Simulation summary

At the r2SCAN ΔSCF on r2SCAN+rVV10 geometries level, an N atom (in C8H24N4Ta; bonded to 2 C and Ta; accepting an H bond from O; one of 4 alike) of reacted Ta(NMe2)5 (split into C8H24N4Ta (on O) and C2H6N (on Si)) on SiO2 (amorphous, dried, strained and exposed Si, free OH: 1.4/nm²) (surface coverage 0.69 nm⁻²) (remark: not checked against measurements; one small patch, and a learned potential made the glass; the surface is metastable, as it has a lower form; other products may be lower) shows a N 1s core-level shift vs. N bonded to 2 C and Ta in gas-phase Ta(NMe2)5, averaged over 5 such atoms of 0.59 eV, a ΔEIS(N 1s) relative to N bonded to 2 C and Ta in gaseous Ta(NMe2)5, averaged over 5 such atoms of 1.26 eV and a relaxation contribution to the N 1s BE shift relative to N bonded to 2 C and Ta in the free Ta(NMe2)5 molecule, a mean over 5 such atoms of -0.67 eV.

According to r2SCAN on HSE06 geometries, F at the O position paired with La at the Hf position in o-hafnium oxide (#29) (charge -1, spin 1/2, on the O site with 3 Hf at a mean 2.10 Å, about C1 symmetry, nucleus: O with 3 Hf at 2.08 to 2.17 Å and 1 La at 2.77 Å, 2.17 Å from the atom with the most spin) (remark: this charge is never the stable one; the electron may be partly the host's own; in a test radical the isotropic part was over 25% off the all-electron value) has an isotropic hyperfine parameter a for ¹⁷O of -16.4 MHz and an A_dip(¹⁷O) (A∥ = A_iso + 2A_dip) of -5.80 MHz.

According to harmonic transition-state theory on optB88-vdW//rev-vdW-DF2, the reaction Hf(MeCp)(CH3)* → Hf(MeCp)* + CH3* on Si-terminated HfSi(210) (axes b < c < a) (remark: the same calculation in rev-vdW-DF2 missed its lab check on barriers) has a log10 of the forward rate constant in s⁻¹ at 200 °C of -1.5, a log10 of the forward rate constant in s⁻¹ at 300 °C of 1.1, a log10 of the forward rate constant in s⁻¹ at 400 °C of 2.9 and a log10 of the reverse rate constant in s⁻¹ at 300 °C, per site at unit coverages of 10.1.

At the PBEsol level, CuPd (#221) (tensile loading in the [111] direction, uniaxial stress state) shows a true stress in tension at 1% strain of 2.46 GPa, a true stress in tension at 2.5% strain of 5.65 GPa, a true stress in tension at 5% strain of 9.97 GPa and a true stress in tension at 7.5% strain of 13.2 GPa.

At the r2SCAN on HSE06 geometries level, Hf at the In position paired with a native O interstitial in bixbyite indium oxide (charge 0, spin 1/2, on the In site with 6 O at a mean 2.19 Å, about C1 symmetry, nucleus: In with 6 O at 2.10 to 2.23 Å, 2.1 Å from the atom with the most spin) (remark: this charge is never the stable one) shows a CQ(¹¹⁵In) of 179 MHz and a Voronoi spin population of the atom of -0.005 electrons.

At the RPBE on r2SCAN geometries level, solute Be atoms in tantalum disilicide (#180) (chemical potentials bounded by the elemental phases or spontaneous vacancy formation, competing compounds not considered) (remark: the same calculation in r2SCAN missed its lab check) shows a Q (V_Si mechanism, equilibrium, Ta-rich, from the most stable site) of 2.09 eV and a Q (V_Si mechanism, equilibrium, Si-rich, from the most stable site) of 2.76 eV.

At the RPBE level, germanium telluride (#160) (polar rhombohedral phase, (10-11)[-12-10] shear, remaining stresses relaxed) (remark: not checked against measurements; the functionals may not fail in the same way) shows a shear strain (engineering) at peak stress of 7.0 %.

At the HISS level, N on O's site in cubic Sc2O3 (Ia-3) (net spin 2 μB at charge +3 and 1 μB at charge +2) (remark: one charge is never the lowest (negative U)) shows a ΔQ (+3/+2) of 1.89 amu^½ Å and a maximum displacement of any atom between the q = +3 and q = +2 geometries of 0.15 Å.

According to r2SCAN+rVV10, the ligand transfer F* + TiCl4 → Cl* + TiFCl3, which hands Cl to a top Ga atom (originally bonded to 3 F and 2 O; already with 2 Cl in place of as many F) on fluorinated β-phase Ga2O3(010) with 11.6 F per square nanometre (1.37 nm² surface cell) (remark: this method missed its lab check on barriers; a higher saddle may lie on the way; a more strongly bound state lies off this path; no saddle was found; the ligand ends on another atom; the surface is metastable, as it has a lower form) has a maximum energy climb along the path through desorption, from any state to a later one of 0.86 eV.

At the ωB97X-D3(BJ) level, the addition reaction CrO2Cl2 + N2H4 → CrO(NH2NH)(OH)Cl2 in the gas phase shows a Hirshfeld stockholder charge of the first reactant's chromium atom of 0.70 e, a length of the reacting H–N bond in the second reactant of 1.02 Å and a Mayer bond order of the reacting H-N bond in the second reactant of 0.99.

According to HISS, Re on a lattice site in carbon (#227) (total magnetization (μB): 1 for q = 0, 0 for q = -1) (remark: such values missed their lab check) has a vertical photoluminescence energy for electron capture at charge 0 of 2.26 eV, a vertical electron photoionization energy of the defect in charge state -1 of 2.32 eV, a vertical optical emission energy, defect to valence band, charge -1 before capture of 3.70 eV and a vertical valence-band-to-defect transition energy, initial charge 0 of 3.76 eV.

At the r2SCAN+rVV10 level, the reaction Al* + 3 F* + CH3COOH(g) → AlF2(CH3COO)(g) + HF(g) at the added Al atom (originally bonded to 5 F) on α-AlF3 (01-12) surface with one additional AlF3 unit on it (1.92 nm² surface cell) (remark: this method missed its lab check on which materials etch) shows an overall ΔE per removed atom of 3.01 eV.